DFT results

r2SCAN predicts that Mn at the Ir/TiN coincidence phase boundary with (111) planes facing each other and N-terminated TiN (one solute atom per 1.02 nm², with TiN strained 0.8% and 0.8% to fit a 16:13 surface-cell match at 13.9° rotation) (remark: not checked against measurements; an idealized interface, with no sites tried inside the TiN) has an E$_{seg}$^FS, solute from a bulk substitutional site in Ir to the Ir fracture surface (negative = binding) of -1.67 eV.